First-principles data

PBEsol gives Tm2CoIn8 (space group P4/mmm) a PBEsol orientation-averaged coefficient of linear thermal expansion α at 300 K in the full quasiharmonic approximation of 17.6 10⁻⁶/K and a fraction of the positive contribution to thermal expansion canceled by modes with negative Grüneisen parameters at 300 K (PBEsol) of 0.00 %.